DFT results

HSE06 ΔSCF on r2SCAN geometries run on In-Ga-Zn oxide (amorphous, 1:3:2 metal atomic ratio), Zn atom (neighbours O at 1.90, 1.95, 2.00 and 2.03 Å; nearest metal Zn at 2.88 Å; 3.94 Å from the defect) at interstitial H (charge +1; as a hydroxyl; nearest metals Zn at 2.3 Å, Ga at 2.3 Å, Zn at 2.8 Å, Ga at 2.9 Å and Ga at 3.0 Å) (remark: not checked against measurements; a learned potential made the glass; includes a lasting rearrangement of the glass; without the cell's charged background, about 0.2 eV higher per unit of positive charge) finished: core-level Zn 2p binding-energy shift (relative to its element's mean in the defect-free film) = 0.30 eV
LAK ΔSCF on r2SCAN geometries run on In-Ga-Zn oxide (amorphous, 1:3:6 metal atomic ratio), Zn atom (neighbours O at 1.90, 2.17 and 2.17 Å; H at 1.57 Å; nearest metal Zn at 2.82 Å; 1.57 Å from the defect) at interstitial H (charge -1; as H on metal; nearest metals Zn at 1.6 Å, Zn at 1.8 Å, Ga at 2.5 Å, Zn at 3.1 Å and In at 3.2 Å) (remark: not checked against measurements; a learned potential made the glass; usually not the lowest form at this charge; without the cell's charged background, about 0.2 eV higher per unit of positive charge) finished: core-level Zn 2p binding-energy shift (relative to its element's mean in the defect-free film) = 0.27 eV
r2SCAN ΔSCF run on amorphous InZnO_x (In/Zn = 1/5), nearest metal to an H on metal at interstitial H (charge -1) (remark: not checked against measurements; a learned potential made the glass; without the cell's charged background, about 0.2 eV higher per unit of positive charge; some sites aren't minima in HSE06; some sites include a lasting rearrangement of the glass; most sites probably have a lower form) finished: core-level Zn 2p binding-energy shift (relative to its element's mean in the defect-free film, mean over 22 sites where that is Zn) = 0.11 eV, core-level Zn 2p binding-energy shift (relative to its element's mean in the defect-free film, lowest of 22 sites where that is Zn) = -0.36 eV, core-level Zn 2p binding-energy shift (relative to its element's mean in the defect-free film, highest of 22 sites where that is Zn) = 0.67 eV, core-level Zn 2p binding-energy shift (relative to its element's mean in the defect-free film, mean over the 19 sites where it's bonded to 3 O and 1 H) = 0.09 eV, core-level Zn 2p binding-energy shift (relative to its element's mean in the defect-free film, mean over the 3 sites where it's bonded to 4 O and 1 H) = 0.20 eV
HSE06 ΔSCF on r2SCAN geometries run on a-InGaZnO4 at a low density of 4.75 g/cm³, Zn atom (neighbours O at 1.87, 1.95, 2.17 and 2.27 Å; nearest metal Ga at 3.14 Å; 3.82 Å from the defect) at an O vacancy (charge +2; the missing O was bonded to 3 In and 1 Ga; nearest metals In at 2.0 Å, In at 2.2 Å, Ga at 2.4 Å, In at 2.8 Å and Zn at 3.6 Å) (remark: not checked against measurements; a learned potential made the glass; includes a lasting rearrangement of the glass; without the cell's charged background, about 0.2 eV higher per unit of positive charge) finished: core-level Zn 2p binding-energy shift (relative to its element's mean in the defect-free film) = 0.13 eV
HSE06 ΔSCF on r2SCAN geometries run on amorphous InZnO_x (In/Zn = 2/1), Zn atom (neighbours O at 1.97, 1.98 and 2.01 Å; H at 1.78 Å; nearest metal Zn at 3.00 Å; 1.78 Å from the defect) at an O vacancy with one H 2.7 Å away (charge -1; as H on metal; the missing O was bonded to 3 In and 1 Zn; the metals nearest to the vacant site are In at 1.5 Å, In at 2.1 Å, Zn at 2.2 Å, In at 2.4 Å and In at 3.7 Å) (remark: not checked against measurements; a learned potential made the glass; it may ionize in a larger cell; metals trap two of the electrons, and in HSE06 such forms are almost never as stable as charge +1; without the cell's charged background, about 0.2 eV higher per unit of positive charge) finished: core-level Zn 2p binding-energy shift (relative to its element's mean in the defect-free film) = 0.24 eV